DFT results

formula, method, electron barrier from the first layer into the second [eV], hole barrier from the first layer into the second [eV], computed first layer's gap [eV], computed second layer's gap [eV]
"interface of InGaAs (In content 31.25%) with AlAsSb (Sb content 25%), strained to In0.25Al0.75As (001)", HSE06 + SOC, 0.603, 0.208, 0.801, 1.61
"interface of In0.25Ga0.75As0.0625Sb0.9375 with In0.25Al0.75As0.375Sb0.625, strained to GaSb (001)", HSE06 + SOC, 0.503, 0.550, 0.345, 1.40